Q: What does r2SCAN meta-GGA give for a C interstitial ($\mathrm{C_{i}}$) in cubic W (Im-3m) (lowest-energy site, C coordinated by 6 W, C from CH$_4$ with H$_2$ released) (remark: this method missed its lab check on heats of solution)?
A: The solution energy (without zero-point energy) is 3.37 eV and the solution energy (with zero-point energy) is 2.83 eV.

Q: What does scalar-relativistic r²SCAN give for a two-atom system of uncharged Ar and Pt in free space (minimum-energy electronic state among those found)?
A: The highest occupied orbital energy (2.2 Å apart) is -4.66 eV, the highest occupied orbital energy (2.4 Å apart) is -5.16 eV, the highest occupied orbital energy (2.6 Å apart) is -5.13 eV and the highest occupied orbital energy (2.8 Å apart) is -5.16 eV.

Q: What does HSE06 hybrid DFT give for an adatom of H on free-standing puckered monolayer GeSe (remark: not checked against measurements)?
A: The formation energy when neutral (from H2 gas) is 1.09 eV.

Q: What does LAK on r²SCAN geometries give for an O atom (bonded to 4 In; 3.65 Å from the defect) (the lower in coupling of 2 such) at an O vacancy (charge +2; the missing O was bonded to 3 In; nearest metals In at 2.2 Å, In at 2.6 Å, In at 2.7 Å, In at 3.4 Å and In at 3.7 Å) in In$_2$O$_3$ with an amorphous structure (remark: such values missed their lab check; a learned potential made the glass; includes a lasting rearrangement of the glass)?
A: The quadrupole coupling C_Q of ¹⁷O is -2.48 MHz.

Q: What does r²SCAN+SOC + Boltzmann transport with a constant relaxation time give for tetragonal Bi$_2$PdO$_4$ (I4cm) (DFT-r2SCAN optimised crystal structure) (remark: the same calculation in r2SCAN missed its lab check on Hall coefficients for a constant mean free path; it has a gap, or nearly one, in some functional, so may be no metal)?
A: The ordinary weak-field Hall coefficient at 295 K (negative if electron-like) (field along a) is 16.6 ×10⁻¹⁰ m³/C, the ordinary weak-field Hall coefficient at 295 K (negative if electron-like) (field along c) is -55.1 ×10⁻¹⁰ m³/C and the ordinary weak-field Hall coefficient at 295 K (negative if electron-like) (averaged over directions) is -7.29 ×10⁻¹⁰ m³/C.

Task: estimate the scalar-relativistic ωB97M-V result for an isolated pair of neutral O and Tl atoms (lowest electronic state found, relative to the separate atoms) (remark: not checked against measurements).
Answer: interaction energy (0.5 Å apart) 1015.0 eV, interaction energy (0.6 Å apart) 563.4 eV and interaction energy (0.7 Å apart) 326.4 eV

Task: estimate the r2SCAN meta-GGA result for the Σ51 (1 1 10)[1-10] symmetric tilt grain boundary in bcc Nb.
Answer: shortest Nb-Nb distance 2.57 Å

Task: estimate the HSE06 on r²SCAN geometries result for an O atom (bonded to 1 In, 1 Ga and 2 Zn; 3.47 Å from the defect) at interstitial H (charge -1; as a hydroxyl; nearest metals Zn at 2.5 Å, Zn at 2.6 Å, In at 2.6 Å, In at 2.8 Å and Ga at 2.9 Å) in InGaZnO$_4$ with an amorphous structure (remark: such values missed their lab check; a learned potential made the glass; metals trap two of the electrons, and in HSE06 such forms are almost never as stable as charge +1; includes a lasting rearrangement of the glass).
Answer: quadrupole coupling C_Q of ¹⁷O -2.69 MHz

Q: What does DFT (PBEsol) give for tetragonal (P42/nmc) Hf0.5Zr0.5O2 with S on 3.12% of the anion sites (fully relaxed Hf$_{16}$Zr$_{16}$O$_{62}$S$_2$ supercell, one special quasi-random structure) (remark: the same calculation in r2SCAN+rVV10 missed its lab check; the tetragonal cell is distorted, and is tetragonal only on average)?
A: The energy relative to the polar Pca21 phase is 47.6 meV per formula unit.

Task: estimate the r2SCAN meta-GGA result for F substituting for O ($\mathrm{F_{O}}$) in baddeleyite-type HfO$_2$ (+1 charge state, on the oxygen site with 3 hafnium neighbors between 2.04 and 2.14 Å).
Answer: Bader charge of O (one atom 3.0 Å from the defect's centre) -1.35 e, Bader charge of O (one atom 3.3 Å from the defect's centre) -1.35 e, Bader charge of O (one atom 3.6 Å from the defect's centre) -1.35 e, Bader charge of Hf (one atom 3.6 Å from the defect's centre) 2.65 e, Bader charge of O (mean over 2 atoms 4.0 Å from the defect's centre) -1.35 e and Bader charge of O (mean over 2 atoms 4.2 Å from the defect's centre) -1.34 e

Q: What does HSE06 ΔSCF on r²SCAN geometries give for an O atom (neighbours In at 2.08 Å (which has 5 O), In at 2.20 Å (5 O), In at 2.27 Å (6 O)) in a-In–Ga–Zn–O with cation ratio In:Ga:Zn = 10:1:1 (pristine, quenched model 1) (remark: not checked against measurements; a learned potential made the glass)?
A: The core-level O 1s binding-energy shift (relative to its element's mean in the defect-free film) is -0.19 eV.

Q: What does CCSD(T)//ωB97X-D3(BJ) give for the gas-phase dissociative ionization e⁻ + BMeF → BMe⁺ + F + 2 e⁻ (remark: not checked against measurements)?
A: The thermochemical threshold energy at 0 K is 14.72 eV.

Q: What does r²SCAN+rVV10//rev-vdW-DF2 give for ring opening of adsorbed cyclo[CCHCHCHCHCH] to adsorbed CHCHCHCHCCH on the mixed N/Ti-terminated TiN(100) surface (remark: not checked against measurements)?
A: The reaction energy (each species adsorbed separately) is 1.94 eV.

Task: estimate the r2SCAN meta-GGA result for the 14 Ga atoms in a-In–Ga–Zn–O with cation ratio In:Ga:Zn = 2:1:2 (pristine, quenched model 1) (remark: not checked against measurements; a learned potential made the glass).
Answer: mean initial-state Ga 1s binding-energy shift (of the 9 bonded to 4 O, relative to the mean of all) 0.04 eV and mean initial-state Ga 1s binding-energy shift (of the 5 bonded to 5 O, relative to the mean of all) -0.08 eV

Q: What does r²SCAN ΔSCF on HSE06 geometries give for an O atom (bonded to 1 H at 0.98 Å, 1 Ga at 1.85 Å and 1 In at 2.29 Å; bonded to the added H; 2.0 Å into the amorphous InGaZnO4 from the interface) at an O vacancy with added H (charge +3; 1.2 Å into the amorphous InGaZnO4 from the interface) in a stack of amorphous SiO2 on amorphous InGaZnO4 (remark: atoms' shifts narrowly missed their lab check; one small model of the interface; includes a wider rearrangement of the stack; atoms move off their sites; the passivant doesn't stay bonded at the defect)?
A: The core-level O 1s binding-energy shift (relative to the same atom without the defect) is 2.15 eV.

Task: estimate the scalar-relativistic MP2 result for an isolated pair of neutral Ca and Te atoms (lowest electronic state found, relative to the separate atoms) (remark: not checked against measurements).
Answer: interaction energy (0.6 Å apart) 1039.2 eV, interaction energy (0.7 Å apart) 617.9 eV, interaction energy (0.8 Å apart) 392.4 eV, interaction energy (0.9 Å apart) 260.8 eV, interaction energy (1 Å apart) 178.5 eV and interaction energy (1.1 Å apart) 123.3 eV

Q: What does r²SCAN+rVV10 give for one CO2 molecule in hydrogenated amorphous SiCN with 39 atomic percent hydrogen (simulated as Si$_{36}$N$_{22}$C$_{28}$H$_{54}$) (lowest-energy interstitial site of one cell, centre 2.84 Å from the nearest pristine host atom, shortest contact with the host O···H 2.66 Å, static configuration) (remark: the glass is a bond-switching model; for the intact gas, which may also react with the glass)?
A: The harmonic wavenumber of the guest with the glass held still (7th highest mode) is 50 cm-1.

Q: What does r²SCAN on r²SCAN+rVV10 geometries give for the reaction Si-C + HF → Si-F + H-C of one molecule with one Si-C bond in hydrogen-free a-SiOC containing 9 at.% carbon (Si$_{42}$C$_{10}$O$_{64}$ cell) (at a representative 1.89 Å Si–C bond, with the attacked Si coordinated by 2 O and 2 C, and the leaving C by 4 Si at 84°, 103° and 112° to that bond) (remark: the same calculation in r2SCAN+rVV10 missed its lab check on reaction energies; the glass is a bond-switching model)?
A: The reaction energy (from the free gas and the empty glass, negative if favourable) is -0.31 eV.

Q: What does DFT (PBEsol) give for F migration by the vacancy mechanism in alpha-Al2O3 (R-3c) (path: the lowest for long-range travel, on O's site, paired with a vacancy of O, charge +3) (remark: the pair may not be bound; a rival form or path lies close; not checked against measurements)?
A: The lowest principal value of the saddle's elastic dipole less the ground state's orientation average (positive if it expands the crystal) is -4.5 eV, the middle principal value of the saddle's elastic dipole less the ground state's orientation average (positive if it expands the crystal) is 1.9 eV and the highest principal value of the saddle's elastic dipole less the ground state's orientation average (positive if it expands the crystal) is 11.3 eV.

Task: estimate the rev-vdW-DF2 on r²SCAN+rVV10 geometries result for one He atom in amorphous-phase Si$_2$N$_2$O (energetically preferred site in one glass model, centered 2.75 Å from the nearest atom of the unperturbed network, closest approach He–O at 2.76 Å) (remark: not checked against measurements; a learned potential made the glass).
Answer: solution energy (from the free gas, negative if bound) -0.04 eV

Q: What does CCSD(T)//ωB97X-D3(BJ) give for the ionizing collision of an electron with a free SiFClBrI molecule producing SiFBrI + Cl⁺ + 2e (remark: not checked against measurements)?
A: The thermochemical threshold energy at 0 K is 17.51 eV.

Q: What does r²SCAN + Landauer transport give for the Σ19 (331)[1-10] symmetric tilt grain boundary in rock-salt HfN (remark: this method missed its lab check on pure metals' clean boundaries; may not be converged)?
A: The specific resistance is 1.24 fΩ m², the mean electron reflection probability is 59.0 % and the Landauer conductance per area is 0.4754 ×10¹⁵ S/m².

Task: estimate the r²SCAN-D4//ωB97X-D3(BJ) result for the gas-phase ion-pair formation e⁻ + NiF(OH) → Ni(OH)⁺ + F⁻ + e⁻ (remark: not checked against measurements).
Answer: thermochemical threshold energy at 0 K 10.34 eV

Q: What does rev-vdW-DF2 give for HI on Co/Si-terminated CoSi(100)?
A: The shortest bond from adsorbate I to surface Co is 2.56 Å and the I-H bond length within the adsorbate is 1.66 Å.

Q: What does r²SCAN+rVV10 give for Mg-substituted wurtzite BeO (16.7% cation-site substitution) (fully relaxed Be$_{40}$Mg$_8$O$_{48}$ supercell, one special quasi-random structure)?
A: The mean Born effective charge of Be (perpendicular to c) is 1.82 e, the mean Born effective charge of Be (along c) is 1.86 e, the mean Born effective charge of Mg (perpendicular to c) is 1.89 e, the mean Born effective charge of Mg (along c) is 2.03 e, the mean Born effective charge of O (perpendicular to c) is -1.83 e and the mean Born effective charge of O (along c) is -1.89 e.

Q: What does DFT (PBEsol) give for polar orthorhombic (Pca21) HfO2 with Cd on 3.12% of the cation sites and compensating vacancies on 1.56% of the O sites (stress-free, one quasi-random Hf31CdO63 cell, single domain, axis 1 the long one and 3 along the polarization as counted from fluorite) (remark: not checked against measurements)?
A: The elastic constant C11 is 377 GPa, the elastic constant C22 is 379 GPa, the elastic constant C33 is 379 GPa, the elastic constant C23 is 129 GPa, the elastic constant C13 is 120 GPa and the elastic constant C12 is 149 GPa.

Q: What does LAK + Boltzmann transport with a constant mean free path give for orthorhombic La$_3$Sn$_5$ (Cmcm) (crystal structure from r2SCAN, cell edges b, a, c in order of increasing length) (remark: not checked against measurements)?
A: The transverse orbital magnetoresistance Δρ/ρ (averaged over three axes, with field times mean free path at 100 T nm) is 4.8 %, the transverse orbital magnetoresistance Δρ/ρ (averaged over three axes, with field times mean free path at 1000 T nm) is 87 %, the longitudinal orbital magnetoresistance Δρ/ρ (averaged over three axes, with field times mean free path at 100 T nm) is 2.8 % and the longitudinal orbital magnetoresistance Δρ/ρ (averaged over three axes, with field times mean free path at 1000 T nm) is 39 %.

Task: estimate the optB86b-vdW result for a bilayer of H-MoSTe (S-Mo-Te from the bottom) on WSe2 in AbA AbA stacking (stacking listed bottom to top, anions in uppercase, layers strained to a common in-plane lattice constant) (remark: not checked against measurements; sensitive to the choice of valence shells).
Answer: energy relative to AbA BcB stacking 84.57 meV per unit cell and interlayer spacing between the facing atomic planes 3.684 Å

Q: What does HSE06 hybrid DFT give for a Si-on-C antisite defect paired with the C vacancy ($\mathrm{Si_{C}}$–$\mathrm{V_{C}}$) in 4H-SiC (4H polytype, charge -1, spin 1/2, on the quasi-cubic site of C and the quasi-cubic site of C, about C1 symmetry, nucleus: C with 4 Si at 1.86 to 1.90 Å, 4.79 Å from the atom with the most spin)?
A: The isotropic ¹³C hyperfine coupling a is 12.2 MHz, the axial ¹³C hyperfine coupling b (A∥ = a + 2b) is 1.88 MHz, the net spin on the atom (in its Voronoi cell) is 0.018 electrons, the net s spin on the atom (in its PAW sphere) is 0.002 electrons and the net p spin on the atom (in its PAW sphere) is 0.009 electrons.

Task: estimate the PBE0-D3(BJ)/SMD//B3LYP-D4 result for the combined attack of HF and H$_3$O⁺ on a Si(OSiH$_3$)$_3$-OH cluster representing SiO$_2$ with Si–O bond rupture in aqueous medium (3 additional explicit water molecules, 1 M preassociated etchant, associative pathway) (remark: this method missed its lab check; in ωB97M-V/SMD it lies below a neighboring minimum, so is no barrier from that side).
Answer: Gibbs energy of the second transition state relative to the separated reactants (H transfer, 25 °C) 47.8 kJ/mol

Q: What does r2SCAN meta-GGA give for an O atom (of a hydroxyl; neighbours Ga at 1.93 Å (which has 4 O), In at 2.17 Å (6 O); H at 0.986 Å; 0.99 Å from the defect) at interstitial H (charge -1; as a hydroxyl; nearest metals Ga at 2.4 Å, In at 2.6 Å, Ga at 2.6 Å, In at 3.0 Å and Zn at 3.1 Å) in a-In–Ga–Zn–O with cation ratio In:Ga:Zn = 2:3:1 (remark: not checked against measurements; a learned potential made the glass; metals trap two of the electrons, and in HSE06 such forms are almost never as stable as charge +1; without the cell's charged background, about 0.2 eV higher per unit of positive charge; with the core hole its sign may differ)?
A: The initial-state O 1s binding-energy shift (relative to its element's mean in the defect-free film) is 0.10 eV and the initial-state O 1s binding-energy shift (relative to the same atom without the defect) is 1.20 eV.

Task: estimate the DFT-LDA result for a (001) superlattice of rutile TiO2 and SiO2 (2 and 2 cation planes in turn, stress-free, space group P-421m, the ideal rutile cell's axes a ≤ b) (remark: not checked against measurements).
Answer: lattice constant a 4.336 Å, lattice constant b 4.336 Å, lattice constant c 2.829 Å and volume per formula unit 26.59 Å³